Simulation summary

| Crystal | Space group | System | Functional | Remark | Result |
|---|---|---|---|---|---|
| monoclinic Ga₂O₃ | - | As atom occupying an O lattice site (As_{O}), ground-state configuration in each charge state | DFT-HSE06 | not checked against measurements | change in defect formation energy at -1.5% volumetric strain under hydrostatic deformation, charge state +1, Fermi level at the VBM 303 meV; change in defect formation energy at +1.5% volumetric strain under hydrostatic deformation, charge state +1, Fermi level at the VBM -304 meV; change in defect formation energy at -2% biaxial strain in the (001) plane for charge state +1, with the Fermi level at the VBM 821 meV; change in defect formation energy at +2% biaxial strain in the (001) plane for charge state +1, with the Fermi level at the VBM -786 meV; change in defect formation energy at -1% strain under uniaxial stress along [100], charge state +1, Fermi level at the VBM 126 meV; change in defect formation energy at +1% strain under uniaxial stress along [100], charge state +1, Fermi level at the VBM -125 meV |
| GaInO₄Zn | #10 | pair made of interstitial F and a N atom occupying an O lattice site (Fᵢ–N_{O}), cation-ordered cell, minimum-energy defect configuration for every charge state | DFT-HSE06 | the pair may not be bound; not checked against measurements | change in defect formation energy at -1.5% volumetric strain under hydrostatic deformation, charge state -2, Fermi level at the VBM 130 meV; change in defect formation energy at +1.5% volumetric strain under hydrostatic deformation, charge state -2, Fermi level at the VBM -135 meV; change in defect formation energy at -2% biaxial strain in the (001) plane for charge state -2, with the Fermi level at the VBM 461 meV; change in defect formation energy at +2% biaxial strain in the (001) plane for charge state -2, with the Fermi level at the VBM -488 meV; change in defect formation energy at -1% strain under uniaxial stress along [100], charge state -2, Fermi level at the VBM 51 meV; change in defect formation energy at +1% strain under uniaxial stress along [100], charge state -2, Fermi level at the VBM -51 meV |
| 3C-CSi | #216 | pair made of a B atom occupying a Si lattice site and a B atom occupying a Si lattice site (B_{Si}–B_{Si}), ground-state configuration in each charge state | DFT-HSE06 | not checked against measurements | change in defect formation energy at -1.5% volumetric strain under hydrostatic deformation, charge state -1, Fermi level at the VBM -230 meV; change in defect formation energy at +1.5% volumetric strain under hydrostatic deformation, charge state -1, Fermi level at the VBM 216 meV; formation energy shift for q = -1 at E_F = E_V under +2% in-plane biaxial strain on (001), energetically preferred orientation 175 meV; strain-induced shift in formation energy for the lowest-energy defect orientation, uniaxial stress along [110], -1% strain, q = -1, E_F = E_VBM -207 meV; strain-induced shift in formation energy for the lowest-energy defect orientation, uniaxial stress along [110], +1% strain, q = -1, E_F = E_VBM 17 meV |
| bixbyite In₂O₃ | - | Sn atom occupying an In lattice site (Sn_{In}), ground-state configuration in each charge state | DFT-HSE06 | not checked against measurements | change in defect formation energy at -1.5% volumetric strain under hydrostatic deformation, charge state +1, Fermi level at the VBM -32 meV; change in defect formation energy at +1.5% volumetric strain under hydrostatic deformation, charge state +1, Fermi level at the VBM 31 meV; formation energy shift for q = +1 at E_F = E_V under -2% in-plane biaxial strain on (001), energetically preferred orientation -3 meV; formation energy shift for q = +1 at E_F = E_V under +2% in-plane biaxial strain on (001), energetically preferred orientation 77 meV; strain-induced shift in formation energy for the lowest-energy defect orientation, uniaxial stress along [110], -1% strain, q = +1, E_F = E_VBM -11 meV; strain-induced shift in formation energy for the lowest-energy defect orientation, uniaxial stress along [110], +1% strain, q = +1, E_F = E_VBM 1 meV |
| Pt | - | Sb substitutional (Sb_{Pt}) | DFT-PBEsol | this method missed its lab check | change in defect formation energy at -1.5% volumetric strain under hydrostatic deformation 125 meV; change in defect formation energy at +1.5% volumetric strain under hydrostatic deformation -123 meV; change in defect formation energy at -2% biaxial strain in the (111) plane 133 meV; change in defect formation energy at +2% biaxial strain in the (111) plane -122 meV; strain-induced shift in formation energy, uniaxial stress along [100], ε = -1% 12 meV; strain-induced shift in formation energy, uniaxial stress along [100], ε = +1% -16 meV |
| B2 AlNi | - | W atom occupying an Al lattice site (W_{Al}) | DFT-PBEsol | not checked against measurements | change in defect formation energy at -1.5% volumetric strain under hydrostatic deformation 78 meV; change in defect formation energy at +1.5% volumetric strain under hydrostatic deformation -72 meV; change in defect formation energy at -2% biaxial strain in the (001) plane 67 meV; change in defect formation energy at +2% biaxial strain in the (001) plane -71 meV; strain-induced shift in formation energy, uniaxial stress along [100], ε = -1% 10 meV; strain-induced shift in formation energy, uniaxial stress along [100], ε = +1% -11 meV |
| θ-NTa | - | H atom occupying a N lattice site (H_{N}) | DFT-PBEsol | a doubtful electronic state; not checked against measurements | change in defect formation energy at -1.5% volumetric strain under hydrostatic deformation 32 meV; change in defect formation energy at +1.5% volumetric strain under hydrostatic deformation -40 meV; change in defect formation energy at -2% biaxial strain in the (001) plane 69 meV; change in defect formation energy at +2% biaxial strain in the (001) plane -153 meV; change in defect formation energy at -1% strain under uniaxial stress along [100], most favorable orientation -56 meV; change in defect formation energy at +1% strain under uniaxial stress along [100], most favorable orientation -73 meV |
| monoclinic HfO2 | P21/c | Si on Hf's site next to interstitial O, in its lowest form at each charge | DFT-HSE06 | not checked against measurements | formation energy relative to the unstrained crystal at -1.5% hydrostatic volume strain, defect charge 0 111 meV; formation energy relative to the unstrained crystal at +1.5% hydrostatic volume strain, defect charge 0 -97 meV; change in defect formation energy at -2% biaxial strain in the (001) plane for charge state 0 -155 meV; change in defect formation energy at +2% biaxial strain in the (001) plane for charge state 0 -58 meV; formation energy change ΔE_form of the defect in charge state 0 (uniaxial stress ∥ [100], -1% strain) -27 meV; formation energy change ΔE_form of the defect in charge state 0 (uniaxial stress ∥ [100], +1% strain) 32 meV |
| alpha-quartz O₂Si | - | interstitial Ag (Agᵢ), ground-state configuration in each charge state | DFT-HSE06 | the supercell may bias an open shell's anisotropy; not checked against measurements | change in defect formation energy at -1.5% volumetric strain under hydrostatic deformation, charge state +2, Fermi level at the VBM 23 meV; change in defect formation energy at +1.5% volumetric strain under hydrostatic deformation, charge state +2, Fermi level at the VBM -10 meV; change in defect formation energy at -2% biaxial strain in the (001) plane for charge state +2, with the Fermi level at the VBM 100 meV; change in defect formation energy at +2% biaxial strain in the (001) plane for charge state +2, with the Fermi level at the VBM -33 meV; strain-induced shift in formation energy for the lowest-energy defect orientation, uniaxial stress along [100], -1% strain, q = +2, E_F = E_VBM -11 meV; strain-induced shift in formation energy for the lowest-energy defect orientation, uniaxial stress along [100], +1% strain, q = +2, E_F = E_VBM -8 meV |
| HfO₄Si | #141 | interstitial H (Hᵢ), ground-state configuration in each charge state | DFT-HSE06 | not checked against measurements | change in defect formation energy at -1.5% volumetric strain under hydrostatic deformation, charge state +1, Fermi level at the VBM 41 meV; change in defect formation energy at +1.5% volumetric strain under hydrostatic deformation, charge state +1, Fermi level at the VBM -40 meV; change in defect formation energy at -2% biaxial strain in the (001) plane for charge state +1, with the Fermi level at the VBM 76 meV; change in defect formation energy at +2% biaxial strain in the (001) plane for charge state +1, with the Fermi level at the VBM -62 meV; strain-induced shift in formation energy for the lowest-energy defect orientation, uniaxial stress along [100], -1% strain, q = +1, E_F = E_VBM -15 meV; strain-induced shift in formation energy for the lowest-energy defect orientation, uniaxial stress along [100], +1% strain, q = +1, E_F = E_VBM -51 meV |
| AlN | - | antisite N on the Al sublattice (N_{Al}), ground-state configuration in each charge state | DFT-HSE06 | not checked against measurements | formation energy relative to the unstrained crystal at -1.5% hydrostatic volume strain, defect charge 0 -126 meV; formation energy relative to the unstrained crystal at +1.5% hydrostatic volume strain, defect charge 0 115 meV; change in defect formation energy at -2% biaxial strain in the (001) plane for charge state 0 -169 meV; change in defect formation energy at +2% biaxial strain in the (001) plane for charge state 0 76 meV; formation enthalpy change of the defect in charge state 0 with uniaxial loading along [100] to -1% strain, preferred orientation -122 meV; formation enthalpy change of the defect in charge state 0 with uniaxial loading along [100] to +1% strain, preferred orientation -31 meV |
| cubic O₃Sc₂ | - | pair made of interstitial H and a F atom occupying an O lattice site (Hᵢ–F_{O}), ground-state configuration in each charge state | DFT-HSE06 | the pair may not be bound; not checked against measurements | change in defect formation energy at -1.5% volumetric strain under hydrostatic deformation, charge state +2, Fermi level at the VBM 78 meV; change in defect formation energy at +1.5% volumetric strain under hydrostatic deformation, charge state +2, Fermi level at the VBM -79 meV; formation energy shift for q = +2 at E_F = E_V under -2% in-plane biaxial strain on (001), energetically preferred orientation 179 meV; formation energy shift for q = +2 at E_F = E_V under +2% in-plane biaxial strain on (001), energetically preferred orientation 22 meV; strain-induced shift in formation energy for the lowest-energy defect orientation, uniaxial stress along [110], -1% strain, q = +2, E_F = E_VBM 33 meV; strain-induced shift in formation energy for the lowest-energy defect orientation, uniaxial stress along [110], +1% strain, q = +2, E_F = E_VBM -9 meV |
| zinc-blende BN | - | B-site vacancy (V_{B}), ground-state configuration in each charge state | DFT-HSE06 | not checked against measurements | change in defect formation energy at -1.5% volumetric strain under hydrostatic deformation, charge state -1, Fermi level at the VBM 58 meV; change in defect formation energy at +1.5% volumetric strain under hydrostatic deformation, charge state -1, Fermi level at the VBM -69 meV; formation energy shift for q = -1 at E_F = E_V under -2% in-plane biaxial strain on (001), energetically preferred orientation -128 meV; formation energy shift for q = -1 at E_F = E_V under +2% in-plane biaxial strain on (001), energetically preferred orientation -431 meV; strain-induced shift in formation energy for the lowest-energy defect orientation, uniaxial stress along [110], -1% strain, q = -1, E_F = E_VBM -52 meV; strain-induced shift in formation energy for the lowest-energy defect orientation, uniaxial stress along [110], +1% strain, q = -1, E_F = E_VBM -143 meV |
| L12 Al₃Sc | - | Cr atom occupying an Al lattice site (Cr_{Al}) | DFT-PBEsol | not checked against measurements | change in defect formation energy at -1.5% volumetric strain under hydrostatic deformation -1 meV; change in defect formation energy at +1.5% volumetric strain under hydrostatic deformation 0 meV; change in defect formation energy at +2% biaxial strain in the (001) plane, most favorable orientation -13 meV; change in defect formation energy at -1% strain under uniaxial stress along [100], most favorable orientation -4 meV; change in defect formation energy at +1% strain under uniaxial stress along [100], most favorable orientation -6 meV |
| tetragonal GeO₂ | - | pair made of a Ge-site vacancy and a F atom occupying an O lattice site (V_{Ge}–F_{O}), ground-state configuration in each charge state | DFT-HSE06 | the supercell may bias an open shell's anisotropy; not checked against measurements | change in defect formation energy at -1.5% volumetric strain under hydrostatic deformation, charge state -2, Fermi level at the VBM 144 meV; change in defect formation energy at +1.5% volumetric strain under hydrostatic deformation, charge state -2, Fermi level at the VBM -160 meV; change in defect formation energy at -2% biaxial strain in the (001) plane for charge state -2, with the Fermi level at the VBM 387 meV; change in defect formation energy at +2% biaxial strain in the (001) plane for charge state -2, with the Fermi level at the VBM -447 meV; strain-induced shift in formation energy for the lowest-energy defect orientation, uniaxial stress along [100], -1% strain, q = -2, E_F = E_VBM 55 meV; strain-induced shift in formation energy for the lowest-energy defect orientation, uniaxial stress along [100], +1% strain, q = -2, E_F = E_VBM -61 meV |
| α-Al2O3 | R-3c | F on O's site next to a vacancy of Al, in its lowest form at each charge | DFT-HSE06 | the supercell may bias an open shell's anisotropy; not checked against measurements | change in defect formation energy at -1.5% volumetric strain under hydrostatic deformation, charge state -1, Fermi level at the VBM 86 meV; change in defect formation energy at +1.5% volumetric strain under hydrostatic deformation, charge state -1, Fermi level at the VBM -100 meV; change in defect formation energy at -2% biaxial strain in the (001) plane for charge state -1, with the Fermi level at the VBM -12 meV; change in defect formation energy at +2% biaxial strain in the (001) plane for charge state -1, with the Fermi level at the VBM -354 meV; strain-induced shift in formation energy for the lowest-energy defect orientation, uniaxial stress along [100], -1% strain, q = -1, E_F = E_VBM -1 meV; strain-induced shift in formation energy for the lowest-energy defect orientation, uniaxial stress along [100], +1% strain, q = -1, E_F = E_VBM -61 meV |
| MgO | - | Li atom occupying a Mg lattice site (Li_{Mg}), ground-state configuration in each charge state | DFT-HSE06 | not checked against measurements | change in defect formation energy at -1.5% volumetric strain under hydrostatic deformation, charge state -1, Fermi level at the VBM 3 meV; change in defect formation energy at +1.5% volumetric strain under hydrostatic deformation, charge state -1, Fermi level at the VBM -6 meV; formation energy shift for q = -1 at E_F = E_V under -2% in-plane biaxial strain on (001), energetically preferred orientation -65 meV; formation energy shift for q = -1 at E_F = E_V under +2% in-plane biaxial strain on (001), energetically preferred orientation -57 meV; strain-induced shift in formation energy for the lowest-energy defect orientation, uniaxial stress along [110], -1% strain, q = -1, E_F = E_VBM -33 meV; strain-induced shift in formation energy for the lowest-energy defect orientation, uniaxial stress along [110], +1% strain, q = -1, E_F = E_VBM -49 meV |
| bixbyite O₃Y₂ | - | pair made of an Y-site vacancy and a N atom occupying an O lattice site (V_{Y}–N_{O}), ground-state configuration in each charge state | DFT-HSE06 | not checked against measurements | change in defect formation energy at -1.5% volumetric strain under hydrostatic deformation, charge state +2, Fermi level at the VBM 43 meV; change in defect formation energy at +1.5% volumetric strain under hydrostatic deformation, charge state +2, Fermi level at the VBM -67 meV; formation energy shift for q = +2 at E_F = E_V under -2% in-plane biaxial strain on (001), energetically preferred orientation 22 meV; formation energy shift for q = +2 at E_F = E_V under +2% in-plane biaxial strain on (001), energetically preferred orientation -71 meV; strain-induced shift in formation energy for the lowest-energy defect orientation, uniaxial stress along [110], -1% strain, q = +2, E_F = E_VBM -24 meV; strain-induced shift in formation energy for the lowest-energy defect orientation, uniaxial stress along [110], +1% strain, q = +2, E_F = E_VBM -36 meV |
| CaF2 | Fm-3m | interstitial F next to interstitial H, in its lowest form at each charge | DFT-HSE06 | the supercell may bias an open shell's anisotropy; not checked against measurements | change in defect formation energy at -1.5% volumetric strain under hydrostatic deformation, charge state +1, Fermi level at the VBM 124 meV; change in defect formation energy at +1.5% volumetric strain under hydrostatic deformation, charge state +1, Fermi level at the VBM -126 meV; formation energy shift for q = +1 at E_F = E_V under -2% in-plane biaxial strain on (001), energetically preferred orientation 277 meV; formation energy shift for q = +1 at E_F = E_V under +2% in-plane biaxial strain on (001), energetically preferred orientation -152 meV; strain-induced shift in formation energy for the lowest-energy defect orientation, uniaxial stress along [110], -1% strain, q = +1, E_F = E_VBM 5 meV; strain-induced shift in formation energy for the lowest-energy defect orientation, uniaxial stress along [110], +1% strain, q = +1, E_F = E_VBM -54 meV |
| zinc-blende SiGe | F-43m | interstitial Cr, an ordered alloy, in its lowest form at each charge | DFT-HSE06 | not checked against measurements | change in defect formation energy at -1.5% volumetric strain under hydrostatic deformation, charge state +1, Fermi level at the VBM 93 meV; change in defect formation energy at +1.5% volumetric strain under hydrostatic deformation, charge state +1, Fermi level at the VBM -89 meV; change in defect formation energy at -2% biaxial strain in the (001) plane for charge state +1, with the Fermi level at the VBM 258 meV; change in defect formation energy at +2% biaxial strain in the (001) plane for charge state +1, with the Fermi level at the VBM 19 meV; change in defect formation energy at -1% strain under uniaxial stress along [110], charge state +1, Fermi level at the VBM 108 meV; change in defect formation energy at +1% strain under uniaxial stress along [110], charge state +1, Fermi level at the VBM 4 meV |
| C | Fd-3m | Al on C's site next to O on C's site, in its lowest form at each charge | DFT-HSE06 | - | change in defect formation energy at -1.5% volumetric strain under hydrostatic deformation, charge state -1, Fermi level at the VBM 498 meV; change in defect formation energy at +1.5% volumetric strain under hydrostatic deformation, charge state -1, Fermi level at the VBM -490 meV; formation energy shift for q = -1 at E_F = E_V under -2% in-plane biaxial strain on (001), energetically preferred orientation 428 meV; formation energy shift for q = -1 at E_F = E_V under +2% in-plane biaxial strain on (001), energetically preferred orientation -1681 meV; strain-induced shift in formation energy for the lowest-energy defect orientation, uniaxial stress along [110], -1% strain, q = -1, E_F = E_VBM 28 meV; strain-induced shift in formation energy for the lowest-energy defect orientation, uniaxial stress along [110], +1% strain, q = -1, E_F = E_VBM -529 meV |
| rutile O₂Sn | #136 | Cu atom occupying a Sn lattice site (Cu_{Sn}), ground-state configuration in each charge state | DFT-HSE06 | the spin is unsure; the supercell may bias an open shell's anisotropy; not checked against measurements | formation energy relative to the unstrained crystal at -1.5% hydrostatic volume strain, defect charge 0 -83 meV; formation energy relative to the unstrained crystal at +1.5% hydrostatic volume strain, defect charge 0 73 meV; change in defect formation energy at -2% biaxial strain in the (001) plane for charge state 0 -149 meV; change in defect formation energy at +2% biaxial strain in the (001) plane for charge state 0 100 meV; formation energy change ΔE_form of the defect in charge state 0 (uniaxial stress ∥ [100], -1% strain) -14 meV; formation energy change ΔE_form of the defect in charge state 0 (uniaxial stress ∥ [100], +1% strain) 12 meV |
| m-O₂Zr | - | pair made of an O-site vacancy and a C atom occupying an O lattice site (V_{O}–C_{O}), ground-state configuration in each charge state | DFT-HSE06 | not checked against measurements | change in defect formation energy at -1.5% volumetric strain under hydrostatic deformation, charge state -2, Fermi level at the VBM 131 meV; change in defect formation energy at +1.5% volumetric strain under hydrostatic deformation, charge state -2, Fermi level at the VBM -98 meV; change in defect formation energy at -2% biaxial strain in the (001) plane for charge state -2, with the Fermi level at the VBM 368 meV; change in defect formation energy at +2% biaxial strain in the (001) plane for charge state -2, with the Fermi level at the VBM -282 meV; change in defect formation energy at -1% strain under uniaxial stress along [100], charge state -2, Fermi level at the VBM 126 meV; change in defect formation energy at +1% strain under uniaxial stress along [100], charge state -2, Fermi level at the VBM -123 meV |
| OZn | - | pair made of interstitial H and a Zn-site vacancy (Hᵢ–V_{Zn}), ground-state configuration in each charge state | DFT-HSE06 | not checked against measurements | change in defect formation energy at -1.5% volumetric strain under hydrostatic deformation, charge state -1, Fermi level at the VBM -10 meV; change in defect formation energy at +1.5% volumetric strain under hydrostatic deformation, charge state -1, Fermi level at the VBM -11 meV; change in defect formation energy at -2% biaxial strain in the (001) plane for charge state -1, with the Fermi level at the VBM -74 meV; change in defect formation energy at +2% biaxial strain in the (001) plane for charge state -1, with the Fermi level at the VBM -23 meV; strain-induced shift in formation energy for the lowest-energy defect orientation, uniaxial stress along [100], -1% strain, q = -1, E_F = E_VBM -27 meV; strain-induced shift in formation energy for the lowest-energy defect orientation, uniaxial stress along [100], +1% strain, q = -1, E_F = E_VBM -22 meV |